{"formula": "gas-phase protolysis Ru(MeCp)2 + N2H4 → Ru(NH2NH)(MeCp) + MeCpH", "case": "MeCpH: 1-methylcyclopentadiene", "xc": "r2SCAN-D4//ωB97X-D3(BJ)", "remark": "the same calculation in ωB97M-V missed its lab check on transition metals' reaction enthalpies", "reaction enthalpy ΔHr (298 K) [kJ mol⁻¹]": 216.1}